{"formula": "K3YbV2O8", "sg": "P-3m1", "xc": "DFT-r2SCAN", "electron DOS effective mass [mₑ]": 11, "effective conduction band density of states (300 K) [cm^-3]": 8.9e+20, "energy offset of the next same-spin conduction band [eV]": 2.45, "energy distance to the bottom of the conduction band of opposite spin [eV]": 2.45, "hole effective mass [mₑ]": 18, "m*_DOS,h [mₑ]": 14}